GaN(10-10) surface terminated by one NH₂ per top-layer Ga and one H per top-layer N, reaction N-H* + Ga(NMe2)3 → N-Ga(NMe2)2* + HNMe2 (first ligand exchange), slab model with a 0.99 nm² lateral cell by r2SCAN+rVV10 (remark: this method missed its lab check on barriers) → ΔE‡ (from the adsorbed state) 0.77 eV, apparent activation energy (TS relative to the separated reactants) -0.60 eV, E_b,rev referenced to the adsorbed products 0.24 eV
β-Si3N4(0001) with 6.0 NH2 and 6.0 NH per nm², etch step (*N)2SiF2 + HF(g) + NH3(g) → (*N)SiF3 + *NH + NH3(g) (HF breaking the Si-N back bond, with NH3 as the proton's relay; once the site has reacted with 1 HF; the site also has a dative bond to *NH2), 1.50 nm² cell by HSE06-D3(BJ)//r2SCAN+rVV10 (remark: r2SCAN+rVV10 missed its lab check on barriers) → barrier height measured from the adsorbed state 1.58 eV, energy of the transition state relative to the isolated reactants 0.23 eV, reverse barrier height referenced to the adsorbed products 1.13 eV
a-Si₂N₂O slab carrying 1.7 NH₂, 3.4 OH and 3.4 NH per nm² of surface, etch step (*N)(*O)2Si(NH2) + HF(g) + H2O(g) → (*O)2SiF(NH2) + *NH + H2O(g) (HF breaking the Si-N back bond, with H2O as the proton's relay), 1.18 nm² slab cell, reaction at the Si with starting bonds of 1.63 and 1.64 Å to O and 1.71 and 1.72 Å to N, of which the 1.72 Å one is cleaved by r2SCAN+rVV10 (remark: this method missed its lab check on barriers; a higher saddle may lie on the way; its edge-sharing tetrahedra may be unusually reactive; one patch of a glass that a learned potential made; one site of one small amorphous model; the surface is metastable, as it has a lower form) → barrier height ΔE‡ above the adsorbed pre-reaction complex 1.32 eV, E(TS) − E(separated reactants) -0.40 eV, E_a,rev (from an intermediate) 1.02 eV
(101) face of α-cristobalite (SiO₂) bearing 4.9 single silanols (≡Si–OH) per square nanometre, reaction O-H* + InEt3 → O-InEt2* + C2H6 (first ligand exchange), simulation box cross-sectional area: 1.63 nm2 by rev-vdW-DF2//r2SCAN+rVV10 (remark: r2SCAN+rVV10 missed its lab check on barriers) → intrinsic activation energy (adsorbed state to transition state) 0.45 eV, ΔE‡ relative to separated reactants -0.42 eV, reverse activation barrier E_a,r with respect to the adsorbed products 1.81 eV, overall activation energy (maximum energy increase from any state to any later state, including desorption) 0.45 eV
Si₀.₅Ge₀.₅(100):OH,H with OH bonded to each dimer Si and H to each dimer Ge, on alternate sides of the row, reaction O-H* + AlMe3 → O-AlMe2* + CH4 (first ligand exchange), slab model with a 1.22 nm² lateral cell by RPBE//r2SCAN+rVV10 (remark: r2SCAN+rVV10 missed its lab check on barriers; one random arrangement of the alloy) → ΔE‡ (from the adsorbed state) 0.49 eV, apparent activation energy (TS relative to the separated reactants) 0.29 eV, E_b,rev referenced to the adsorbed products 1.70 eV
a-AlF₃, ligand transfer F* + BCl3 → Cl* + BFCl2, which hands Cl to a top Al atom (originally bonded to 5 F), periodic surface cell, 1.39 nm² in area by HSE06-D3(BJ)//r2SCAN+rVV10 (remark: r2SCAN+rVV10 missed its lab check on barriers; one site of one small amorphous model; the barrier may be largely the molecule's release from another site) → barrier height measured from the adsorbed state 0.57 eV, energy of the transition state relative to the isolated reactants -0.11 eV, reverse barrier height referenced to the adsorbed products 0.81 eV, overall energy barrier, desorption included (largest energy rise from any state to any later state) 0.61 eV
Ge(111), with one H on each top Ge atom, etch step Br2(g) → Br (on a further Ge) + Br (on the site's own Ge), with the surface's Ge-Ge and Ge-Ge (the named bond) parted (the first reaction of Br2 near the Ge-Ge back bond of (*Ge)2GeBr2; once the site has reacted with 1 HBr), 1.25 nm² cell by RPBE//r2SCAN+rVV10 (remark: r2SCAN+rVV10 missed its lab check on barriers; a lower path may exist; another bond may react more easily) → barrier height measured from the adsorbed state 0.83 eV, energy of the transition state relative to the isolated reactants 0.84 eV, barrier height for the reverse reaction 0.63 eV
clean monoclinic HfO₂(001) surface, etch step *HfBr2 + HBr(g) → *HfBr2-Br + H (on 1 O), where Br is shared with Hf (HBr splitting its H-Br bond; once the site has reacted with 2 HBr), periodic surface cell, 1.06 nm² in area by ωB97M-V//r2SCAN+rVV10 (remark: not checked against measurements; the surface is metastable, as it has a lower form) → barrier height measured from the adsorbed state 0.10 eV, energy of the transition state relative to the isolated reactants -0.20 eV, overall barrier (largest rise from any state to a later one) 0.10 eV
OH-covered bixbyite In₂O₃(111), bridging OH site density 3.4 per nm², reaction OH* + N2H4 → NHNH2* + H2O (surface group's replacement), slab model with a 1.78 nm² lateral cell by ωB97M-V//r2SCAN+rVV10 (remark: not checked against measurements; the barrier may be largely the molecule's release from another site) → ΔE‡ (from the adsorbed state) 0.87 eV, apparent activation energy (TS relative to the separated reactants) -0.50 eV, E_b,rev referenced to the adsorbed products 0.46 eV, overall activation energy, largest rise from any state to a later one, with desorption included 1.07 eV
Si(001)-(2×1), bare except at the reaction site, reaction GeCl3* → GeCl2* + Cl* (decomposition of an adsorbed fragment; the group's Cl moves to a surface Si atom that is two bonds from its site, and its Ge atom bonds to a surface Si atom that is two bonds from its site) at the two atoms of one dimer (Si-GeCl3 and Si-Cl), slab model with a 2.36 nm² lateral cell by RPBE//r2SCAN+rVV10 (remark: r2SCAN+rVV10 missed its lab check on barriers; may be too high, as neighbouring dimers tilt alike at a saddle; the path was followed in a higher electronic state; the surface rearranged as it relaxed) → activation energy (largest minimum-to-saddle rise) 0.23 eV, reverse activation barrier E_a(rev) 1.05 eV
hydroxylated anatase TiO₂(001) surface with 4.7 terminal OH per square nanometre, etch step *Ti + *OH + HCl(g) → *Ti-Cl + H2O(g) (HCl turning OH into H2O), periodic surface cell, 1.28 nm² in area by rev-vdW-DF2//r2SCAN+rVV10 (remark: not checked against measurements) → barrier height measured from the adsorbed state 0.50 eV, energy of the transition state relative to the isolated reactants 0.00 eV, reverse barrier height referenced to the adsorbed products 0.36 eV
−1.5% biaxially strained clean GaAs(110), reaction AsH3(g) → AsH2* + H* (dissociative adsorption; AsH2 goes to the Ga atom and H to the As atom) at two bonded surface atoms (bare Ga and bare As), slab model with a 1.31 nm² lateral cell by ωB97M-V//r2SCAN+rVV10 (remark: r2SCAN+rVV10 missed its lab check on barriers) → ΔE‡ (from the adsorbed state) 1.50 eV, apparent activation energy (TS relative to the separated reactants) 0.84 eV, reverse activation barrier E_a(rev) 1.02 eV
clean (10-10)-oriented AlN surface, reaction B(C2H5)3(g) → B(C2H5)2* + C2H5* (dissociative adsorption; B(C2H5)2 goes to the N atom and C2H5 to the Al atom) at two bonded surface atoms (bare Al and bare N), simulation box cross-sectional area: 1.23 nm2 by rev-vdW-DF2//r2SCAN+rVV10 (remark: r2SCAN+rVV10 missed its lab check on barriers) → intrinsic activation energy (adsorbed state to transition state) 0.01 eV, ΔE‡ relative to separated reactants -1.91 eV, reverse activation barrier E_a,r 0.36 eV
amorphous Al3O3N, reaction Al-N + NH3 → Al-NH2 + H-N of one molecule with one Al-N bond, at the bond with the lowest transition state found by rev-vdW-DF2 on r2SCAN+rVV10 geometries (remark: barely checked against measurements; a learned potential made the glass; probably about 0.2 eV too low, to judge by coupled cluster on molecules; the search is unsure in glasses with a metal; the molecule may have easier ways to react; includes the molecule's move from another atom, where it may react more easily) → activation barrier ΔE‡ referenced to the molecule's most stable precursor state at the bond 0.06 eV
bare m-ZrO₂(001), etch step CH3F(g) → CH3 (on 1 O) + F (on 2 Zr) (CH3F breaking its C-F bond), simulation box with 1.07 nm² in-plane area by rev-vdW-DF2//r2SCAN+rVV10 (remark: not checked against measurements; the surface is metastable, as it has a lower form) → barrier height ΔE‡ above the adsorbed pre-reaction complex 1.19 eV, E(TS) − E(separated reactants) 0.46 eV, backward barrier 2.90 eV